Simulation summary

rVV10 predicts that trigonal Sr₂TeBr₂ (P3̄m1) has a calculated electronic band gap of 2.8 eV.
PBEsol predicts that rhombohedral EuOH (R3̄m) (remark: without LO-TO splitting) has a highest-frequency Γ mode without LO–TO splitting of 926 cm-1.